Calculated properties

A Zn atom (bonded to 4 O; 3.35 Å from the defect) at an O vacancy (charge +2; the missing O was bonded to 1 In, 1 Ga and 1 Zn; nearest metals Zn at 2.2 Å, Ga at 3.0 Å, Zn at 3.4 Å, In at 3.4 Å and Zn at 3.4 Å) in low-density a-InGaZnO4 (ρ = 5.24 g/cm³) was studied in LAK on r²SCAN geometries (remark: such values missed their lab check; a learned potential made the glass; the structure isn't a minimum in HSE06; includes a lasting rearrangement of the glass), where its nuclear quadrupole coupling constant C_Q of ⁶⁷Zn equals 22.0 MHz.